Calculated properties

compound & symmetry & system & functional & remark & heat of formation [eV/atom] & measured \\
\hline
hexagonal Cr4GeC2As & P-6m2 & - & DFT (PBEsol) & - & -0.2 & - \\
SnSiO4 & P312 & P312 order with 12% unlike pairs & HSE06 hybrid DFT & - & -2.1 & - \\
rhombohedral Ba2SrIn3Sn3H3 & R3 & - & MS1 & - & -0.5 & - \\
tetragonal WPt6Ga & P4/mmm & - & PET-OMat-S (machine-learned potential) & - & -0.3 & - \\
Cd4Sb2Se & I4/mmm & - & PBEsol+D3(BJ) & - & 0.2 & - \\
monoclinic AlCo2Cu5 & C2/m & - & DFT (PBEsol) & - & 0.0 & - \\
UPtSn & F-43m & - & r2SCAN meta-GGA & - & -0.7 & - \\
tetragonal MnRh2In4 & P4/mmm & - & BLYP & doubtful: it includes the strain energy of another functional's geometry & -0.1 & - \\
cubic VRu3 & Pm-3m & - & HSE06 hybrid DFT & - & -0.1 & - \\
tetragonal ZrTlAl2 & P4/mmm & - & MACE-MPA-0 (machine-learned potential) & - & -0.2 & - \\
tetragonal Cs2PbCl5Br & I4mm & - & DFT (PBEsol) & - & -1.4 & - \\
monoclinic Ag3Bi2 & C2/m & - & WC & doubtful: it includes the strain energy of another functional's geometry & 0.1 & - \\
monoclinic Ir2Bi5O12 & C2/m & - & MACE-MPA-0 (machine-learned potential) & - & -1.2 & - \\
hexagonal Hf3RhCo2Al3 & P-62m & - & r²SCAN-L & - & -0.6 & - \\
monoclinic C10F8N2 & P21/c & - & rVV10 & - & -0.6 & - \\
rhombohedral YRu2NiGa4 & R-3m & - & r2SCAN meta-GGA & - & -0.5 & - \\
tetragonal RuNi3Al4 & P4/mmm & - & MACE-MPA-0 (machine-learned potential) & - & -0.7 & - \\
tetragonal Cd2GeSiN4 & I-42m & - & RPA@r²SCAN & - & -0.2 & - \\
hexagonal Cu3Ge & P63/mmc & - & PET-OMat-S (machine-learned potential) & - & 0.0 & - \\
cubic UCoSb & F-43m & - & r2SCAN meta-GGA & doubtful & -0.4 & - \\
monoclinic Cd4ZnSTe4 & Cm & - & DFT-LDA & doubtful: it includes the strain energy of another functional's geometry & -0.4 & - \\
CrRuPd6 & P4/mmm & - & HSE06 hybrid DFT & doubtful & -0.1 & - \\
cubic Mn6RuPd & Pm-3 & - & DFT-LDA & not the ground state; doubtful: it includes the strain energy of another functional's geometry & 0.7 & - \\
hexagonal SrBr2 & P63/mmc & - & r2SCAN meta-GGA & - & -2.4 & SrBr2 (P4/n): formation enthalpy = -716 kJ/mol (298 K) \\
monoclinic BaAg2IrF8 & P2/m & - & DFT (PBEsol) & - & -1.9 & - \\
monoclinic ordered Hf0.5Zr0.5S3 & Pm & - & LAK & doubtful: it includes the strain energy of another functional's geometry & -1.4 & - \\
Ag5PS4Cl2 & Amm2 & - & DFT-LDA & doubtful: it includes the strain energy of another functional's geometry & -0.3 & - \\
trigonal HfSn3S5Te3 & P3m1 & - & rev-vdW-DF2 & - & -0.5 & - \\
Ga4AlN3As2 & Cm & - & r2SCAN meta-GGA & - & -0.5 & - \\
hexagonal WTa3S8 & P-6m2 & - & mBEEF & doubtful: it includes the strain energy of another functional's geometry & -1.0 & - \\
rhombohedral ZrS2 & R-3m & - & RPA@r²SCAN & - & -1.8 & ZrS2 (trigonal, P-3m1): formation enthalpy = -569 kJ/mol \\
trigonal Cd2Hg3ZnS6 & P3m1 & - & PET-OMat-S (machine-learned potential) & - & -0.4 & - \\